Simulation summary

Within r²SCAN+rVV10, C₁₃H₁₇BrO₅S [P2₁, no. 4] is found to have an absolute value of the nuclear quadrupole coupling constant of bromine of 480 MHz and a highest-frequency Br NQR line of 240 MHz.
Within r2SCAN, SrNi2GeAs [I4mm] is found to have an absolute value of the nuclear quadrupole coupling constant of nickel of 4.59 MHz, a highest-frequency Ni NQR line of 2.44 MHz, a Vzz at the Ge nucleus of 12.3 ×10²¹ V/m², a germanium electric field gradient (EFG) asymmetry parameter of 0.00, an absolute value of the nuclear quadrupole coupling constant of germanium of 58.1 MHz and a highest-frequency Ge NQR line of 9.68 MHz.
ordered In₂.₅Ga₀.₅Bi [Pbam, no. 55] was studied in r²SCAN+rVV10, where its absolute value of the nuclear quadrupole coupling constant of bismuth equals 138 MHz and its highest-frequency Bi NQR line equals 22.4 MHz.
Al₂F₁₂Li₃Na₃ [Ia-3d, no. 230] was studied in r2SCAN, where its absolute value of the nuclear quadrupole coupling constant of lithium equals 0.0074 MHz, its highest-frequency Li NQR line equals 0.0037 MHz, its Vzz at the Al nucleus equals -0.29 ×10²¹ V/m², its aluminum electric field gradient (EFG) asymmetry parameter equals 0.00, its absolute value of the nuclear quadrupole coupling constant of aluminum equals 1.03 MHz and its highest-frequency Al NQR line equals 0.309 MHz.
CrSiZr [Pnma, no. 62] was studied in r2SCAN, where its absolute value of the nuclear quadrupole coupling constant of chromium equals 4.53 MHz, its highest-frequency Cr NQR line equals 2.30 MHz, its Vzz at the Si nucleus equals 0.55 ×10²¹ V/m² and its silicon electric field gradient (EFG) asymmetry parameter equals 0.16.
CaCuGa [Imm2] was studied in r2SCAN, where its absolute value of the nuclear quadrupole coupling constant of gallium equals 6.69 MHz and its highest-frequency Ga NQR line equals 3.82 MHz.
Within r2SCAN, LaAlUO6 [P-31c] is found to have an absolute value of the nuclear quadrupole coupling constant of aluminum of 0.368 MHz, a highest-frequency Al NQR line of 0.111 MHz, a Vzz at the U nucleus of 39.9 ×10²¹ V/m², a uranium electric field gradient (EFG) asymmetry parameter of 0.00, a Vzz at the O nucleus of -1.49 ×10²¹ V/m² and an oxygen electric field gradient (EFG) asymmetry parameter of 0.68.
Within r²SCAN+rVV10, C₁₄H₂₄N₆O₁₂S₂Zn [P-1, no. 2] is found to have an absolute value of the nuclear quadrupole coupling constant of sulfur of 35.4 MHz and a highest-frequency S NQR line of 18.3 MHz.